| Formula | Symmetry | System | Theory | Result |
|---|---|---|---|---|
| Cu2FeF6 | P2_1 | - | r²SCAN+U | maximum on-site magnetic moment 3.44 μB; saturation magnetization 0.00 T; energy by which FM order is favored over the best competing order -21 meV per magnetic atom |
| Hf3W2Tc4Zn | R3m | - | r²SCAN | heat of formation -0.23 eV per atom |
| Bi2PdHfO6 | Pmna | - | r²SCAN+rVV10 | cell volume per atom 13.5 A^3/atom |
| Ca5P3 | C2/m | (110) surface | r²SCAN+rVV10 | surface energy per unit area 0.95 J/m2 |